Computed values

formula	symmetry	system	theory	remark	result
cubic GaSb	F4̄3m, #216	under (111)[1̄1̄2] shear, all other stress components relaxed	r²SCAN	this method missed its lab check	ideal shear strength (ISS) taken as the first peak in true stress 6.82 GPa; normalized ideal shear strength τ_max/G 0.239
indium gallium oxide (amorphous, 2 In per 1 Ga)	-	O atom (bonded to 4 In; 2.72 Å from the defect) at an O vacancy holding one H (charge +1; as H on metal; the missing O was bonded to 4 In; nearest metals In at 2.2 Å, In at 2.2 Å, In at 2.5 Å, In at 2.6 Å and Ga at 3.6 Å)	r²SCAN	such values missed their lab check; a learned potential made the glass	C_Q(¹⁷O) -2.83 MHz; electric-field-gradient (EFG) asymmetry η 0.89
adsorbate-free Pt(111) surface	-	ordered monolayer of the carboxylic acid C12H22O2 (R-COOH → RCOO* + ½ H2, R = undec-10-enyl), molecules packed at 3.75 per nm², 1 to a cell	optB88-vdW on rev-vdW-DF2 geometries	not checked against measurements; noisy by about 0.05 eV	work function of the surface without the monolayer 6.00 eV
C vacancy with added 4 H near the interface of nitrided SiO2 on the polar faces of 4H-SiC	-	nitrided SiO₂/4H-SiC interface 1 (Si face, (0001)), 3.8 Å into the 4H-SiC	HISS	one site in one model; not checked against measurements	E_bind(4 H) referenced to free atoms, positive for binding, q = +2 for both initial and final states 7.96 eV; E_bind(4 H) referenced to free atoms, positive for binding, q = +1 for both initial and final states 7.84 eV; E_bind(4 H) referenced to free atoms, positive for binding, q = 0 for both initial and final states 9.77 eV; binding energy (positive if bound) relative to 4 free H atoms (Fermi level at the VBM of 4H-SiC) 7.96 eV; binding energy (positive if bound) relative to 4 free H atoms (Fermi level at mid-gap of 4H-SiC) 9.65 eV; binding energy (positive if bound) relative to 4 free H atoms (Fermi level at the CBM of 4H-SiC) 8.38 eV
Ruddlesden-Popper Sr5Ti4O13 with 2 La for Sr and 2 Sc for Ti in 2 formula units	-	lowest arrangement found, stress-free, space group P-1, the ideal Ruddlesden-Popper cell's axes a ≤ b, single domain at 0 K and fixed strain	DFT-LDA	the same calculation in r2SCAN+rVV10 missed its lab check	static relative permittivity ε_r (lowest principal value) 29.7; principal static dielectric constant ε_2 (ε_1 ≤ ε_2 ≤ ε_3) 85.0; largest principal zero-frequency dielectric constant 103
cubic Ni₃Si	Pm3̄m, #221	manganese incorporated on the silicon sublattice	r²SCAN	not checked against measurements	defect formation energy of dissolved Mn, chemical potentials fixed by bulk Mn and bulk Si 1.39 eV
clean RuAl(110) surface	-	ordered monolayer of the phosphonic acid C11H26NO3P (R-PO(OH)2 → RPO3H* + ½ H2, R = 11-aminoundecyl), molecules packed at 3.99 per nm², 1 to a cell	optB88-vdW on rev-vdW-DF2 geometries	this kind of calculation missed its lab check; r2SCAN+rVV10's magnetism here may be an artefact; such changes were mostly too negative; noisy by about 0.05 eV	Φ_coated − Φ_uncoated -2.00 eV
bare a-Al₂O₃ surface	-	C atom (bonded to 2 H, C and Zn) of intact adsorbed ZnEt2, at a coverage of 0.90/nm²	r2SCAN on r2SCAN+rVV10 geometries	one small patch, and a learned potential made the glass; at best metastable, as a reacted form is lower; a bond of the surface opens	ground-state Bader charge of C -0.31 e; C Bader charge (core-hole state, incl. hole charge) -1.15 e; number of electrons gained by the adsorbate on core-hole formation from Bader analysis, which overestimates the charge transfer 0.13
monoclinic InGaZnO₄	P2/m, #10	defect pair of nitrogen incorporated on the oxygen sublattice and nitrogen incorporated on the oxygen sublattice, Ga and Zn ordered in rows, charge -1, spin 1/2, on the O site with 2 Ga and 2 Zn at a mean 2.03 Å and the O site with 2 Ga and 2 Zn at a mean 2.03 Å, about C1 symmetry, nucleus: In with 6 O at 2.15 to 2.22 Å, 3.23 Å from the atom with the most spin	HSE	the isotropic part lacks core polarization	Fermi contact hyperfine parameter a of ¹¹⁵In -25.9 MHz; anisotropic ¹¹⁵In hyperfine interaction constant b (A∥ = a + 2b) -0.25 MHz
Cl loss from adsorbed Al(CH₃)₂Cl to give Al(CH₃)₂* and Cl* on the Al/Co termination of CoAl(110) in the presence of preadsorbed Co (17.6 atoms nm⁻²)	-	cell cross-section 0.91 nm^2	RPBE//rev-vdW-DF2	may include the slab's own magnetism; no saddle, as the path falls straight to the products; a reactant or product has no intact minimum; further bonds break past the saddle	E_max of the proposed path vs. gas-phase reactant -0.41 eV
Pbcn-phase HfO₂ with 1.56% uncompensated O vacancies on the O sublattice	-	lattice-matched to the (001) plane of the polar phase at 0% biaxial strain, in its own lowest-energy orientation, Hf₃₂O₆₃ supercell	r²SCAN	not checked against measurements	film energy relative to the polar orthorhombic phase (Pca2_1) film 56.9 meV per formula unit
cubic Y₂O₃	-	bismuth incorporated on the yttrium sublattice, Y site, CN = 6 (O), d_avg = 2.28 Å, M = 0 μB (q = -2), 1 μB (q = -3), metastable at q = -3	HSE	one charge is never the lowest (negative U); one charge would lose its carrier to a band; such values missed their lab check	ΔE_rel at q = -2, initial geometry q = -3 1.51 eV; S (q = -2, from the q = -3 geometry) 59; effective mode energy in charge state -2, one-dimensional -2/-3 configuration coordinate 22 meV; effective mode energy in charge state -3, one-dimensional -2/-3 configuration coordinate 19 meV
perovskite BaZrO3 with 2 Al for Zr and 1 O vacancy in 8 formula units	-	lowest arrangement found, stress-free, space group Amm2	GGA-PBEsol	not checked against measurements	min. optical phonon freq. at Γ (39 atoms/cell, no NAC) 48 1/cm; frequency of the hardest optical Γ mode in the 39-atom cell with no LO-TO correction 821 1/cm
bare Co(0001) slab	-	surface Co atom (bonded to 9 Co, and to N of the adsorbate; 0.2 Å above the adsorbate-free surface's top heavy atom; one of 3 alike) beside adsorbed atomic N, at a coverage of 1.19/nm²	r2SCAN on r2SCAN+rVV10 geometries	-	ground-state Bader charge of Co 0.20 e; Co Bader charge (core-hole state, incl. hole charge) 0.07 e; m_spin at the Co site (ground state) 1.63 Bohr magnetons; local spin moment of Co in the presence of the core hole 0.23 Bohr magnetons
polar Pca2₁ Hf₀.₅Zr₀.₅O₂ with cation-site fractions of 12.5% Sc and 6.25% Mo	-	at zero stress, single quasirandom Hf₁₃Zr₁₃Sc₄Mo₂O₆₄ supercell without domain walls, tensor axes: 1 long axis, 3 along P (P = 0 in fluorite)	DFT-LDA	not checked against measurements	piezoelectric coefficient e33 -1.83 C m⁻²; piezoelectric coefficient e31 -1.82 C m⁻²; piezoelectric coefficient e32 -1.77 C m⁻²; piezoelectric coefficient e15 -0.33 C m⁻²; piezoelectric coefficient e24 0.74 C m⁻²
reaction Ru(C6H6)(chd)* → Ru(chd)* + C6H6* on Ru(10-15) precovered with 5.9 CO per nm²	-	1.69 nm² cell, chd: 1,3-cyclohexadiene	rev-vdW-DF2	the barrier may be too high, as the path starts above the reactants' lowest state	ruthenium-carbon distance in the activated complex (bond being broken) 2.97 Å; imaginary frequency of the transition state (magnitude, rigid slab) 93 1/cm; net charge on the adsorbate at the saddle point (Bader partitioning) -0.16 e; zero-point vibrational energy correction to the forward reaction barrier -0.05 eV
single Au adatom on the Mo(211) surface	-	-	transition-state theory on PBEsol with r2SCAN+rVV10's prefactor	the same calculation in r2SCAN+rVV10 missed its lab check on barriers	hopping rate per path in the easiest direction at 25 °C 5.8e+07 s⁻¹; hopping rate per path in the easiest direction at 100 °C 4e+08 s⁻¹; hopping rate per path in the easiest direction at 250 °C 3.6e+09 s⁻¹; hopping rate per path in the easiest direction at 400 °C 1.2e+10 s⁻¹
gaseous SnH3(hmds)	-	name: (bis(trimethylsilyl)amido)trihydridotin	binary-encounter-Bethe (BEB) theory on G0W0 levels//ωB97X-D3(BJ)	not checked against measurements	σ_ion (total, electron impact, 10 eV) 0.167 Å²; σ_ion (total, electron impact, 12 eV) 1.14 Å²; σ_ion (total, electron impact, 15 eV) 4.99 Å²; σ_ion (total, electron impact, 20 eV) 13.4 Å²; σ_ion (total, electron impact, 30 eV) 24.6 Å²; σ_ion (total, electron impact, 50 eV) 32.6 Å²
indium zinc oxide (amorphous, 2 In per 1 Zn)	-	O atom (bonded to 3 In and 1 Zn; 2.87 Å from the defect) at an O vacancy (charge +2; the missing O was bonded to 4 In; nearest metals In at 2.3 Å, In at 2.4 Å, In at 2.5 Å, In at 2.8 Å and Zn at 3.4 Å)	HSE06 on r2SCAN geometries	such values missed their lab check; a learned potential made the glass	C_Q(¹⁷O) -3.76 MHz
CH* → C* + H* on O-precovered Ir(111) (9.7 O atoms/nm²)	-	cell cross-section 1.03 nm^2	r2SCAN+rVV10//rev-vdW-DF2	not checked against measurements; the layer rearranges into a higher form than its reference, and a lower one may exist; the search may have missed a lower arrangement of the layer	reaction energy at infinite separation of the adsorbed species 1.47 eV
tetragonal ZrSiO₄	I4₁/amd, #141	defect pair of the hydrogen interstitial and the hydrogen interstitial, charge +1, spin 1/2, about C1 symmetry, nucleus: Zr with 8 O at 2.16 to 2.49 Å, with the most spin	PBEsol on HSE06 geometries	hardly checked against measurements for such a metal; this charge is never the stable one; the orbital term is left out, and may be large; the isotropic part lacks core polarization	axial hyperfine parameter b of ⁹¹Zr (defined by A∥ = a + 2b) 18.9 MHz
Ti-site co-substituted BaTiO₃ perovskite (1 Al + 1 Nb, 8-f.u. cell)	-	most stable configuration found, fully relaxed, monoclinic Cm, pseudocubic a ≤ b ≤ c	DFT-LDA	not checked against measurements	unit cell parameter a 3.942 Å; lattice constant b 3.948 Å; c lattice parameter 3.948 Å; V/f.u. 61.44 Å³; average M–X–M angle between connected octahedra 176.5 °
short-circuited capacitor of tetragonal P4mm PbTiO₃ (001) between a SrO-terminated SrRuO₃(001) bottom electrode and an Au(001) top electrode	-	17 cation planes with TiO₂ terminal layers, cubic perovskite SrRuO₃ plus fcc Au taking the film's in-plane lattice constant, abrupt single-domain, negative polarization bound charge at the top interface	r2SCAN+rVV10	not checked against measurements; the top electrode is strained by up to 5.7%	through-thickness strain in the middle of the film relative to bulk strained to the same in-plane lattice -3.1 %
(101)-oriented α-cristobalite SiO₂ with a single-silanol surface concentration of 4.9 × 10¹⁴ cm⁻²	-	C atom (in C7H9O3Ru; bonded to 2 H and 2 C) of the adsorbed product of the step O-Ru(EtCp)* + O3 → O-Ru(EtCpO3)* (earlier: Ru(EtCp)(dmpd) binds at O-H and loses dmpd as Hdmpd; dmpd = 2,4-dimethylpentadienyl), at a coverage of 0.61/nm²	r2SCAN ΔSCF on r2SCAN+rVV10 geometries	its lab check passed, but had no case like this; the product may have lower forms	E_B(C 1s) (adsorbate-free surface E_vac = 0, calibrated to one experimental line) 290.38 eV